| Crystal | Symmetry | Case | Theory | Result |
|---|---|---|---|---|
| Bi₂Sb₂Te₃S₃ | Pm, monoclinic | - | sX-LDA | calculated smallest valence-to-conduction band gap at the same k-point 0.337 eV |
| Hg₅BeSe₅Te | Pmm2, orthorhombic | - | GAM | formation energy -0.01 eV per atom |
| TiVCSi | P3̄m1, trigonal | - | r2SCAN+rVV10 | atomic volume 11.9 Å³/atom |
| Fr₄CuBr₃ | Cmmm, orthorhombic | - | DFT (r2SCAN) | strong-absorption edge at α = 10 × 10⁴ cm⁻¹ 2.677 eV; reflectance at 589 nm 11.03 %; RI at 589 nm 1.995; k (589 nm) 0.000; RI at 193 nm 1.768; k (193 nm) 0.457 |
| Y₄GeBiSe₂ | Imma, orthorhombic | ordered Imma structure with 46% unlike-atom pairs | DFT-PBEsol | atomic volume 25.3 Å³/atom |
| In₄NSb₃ | I4̄2m, tetragonal | - | DFT (r2SCAN) | bulk modulus B 57 GPa |
| Pt₄CuAl₅ | P4/mmm, tetragonal | - | MACE-MPA-0 (machine-learned potential) | atomic volume 14.4 Å³/atom |
| LuAuSi | P6̄m2, hexagonal | +1.5% [0001] uniaxial strain | DFT (r2SCAN) | calculated bandgap 0.00 eV |